Simulation summary

[r²SCAN-L] Sn2C3 (#44) (remark: doubtful: it includes the strain energy of another functional's geometry): formation energy = 1.1 eV per atom
[EAM (force field)] Ni2ZrMg (#131): shear modulus (Hill average) = 36.97 GPa, Young's modulus (Hill average) = 98.70 GPa, highest zone-centre vibration of the computed cell = 362.7 cm⁻¹, energy relative to the Fm-3m order = -60.17 meV/atom, Poisson's ratio (Hill average) = 0.335, longitudinal speed of sound in a polycrystal = 5.016 km/s
[PBEsol+DMFT] Ga2CuIr2CrTi2 (#115), +1% uniaxial strain along [100]: largest lasting moment of a d shell in the paramagnet = 1.462 μB, largest instantaneous moment of a d shell = 2.392 μB, mass enhancement of the quasiparticles = 2.163
[HSEsol] Al3TiN4 (#221), on the lattice of Al3InN4: largest spin moment on one atom = 0.669 μB
[r2SCAN] KCsP3 (#69): hole mass (harmonic mean over directions) = 0.699 m_e
[HSE12s] AgAuSc (#123): calculated band gap = 0.0 eV
[PBEsol] Ti8Pt (I4/mmm): lowest optical phonon at the zone centre (negative if imaginary) = -94.50 cm⁻¹
[r²SCAN+D3(BJ)] oxygen (O) (#139), at 4 GPa, started as Fmmm (remark: doubtful: the cell's symmetry or starting geometry may have kept it from a lower structure): volume = 9 Å³ per atom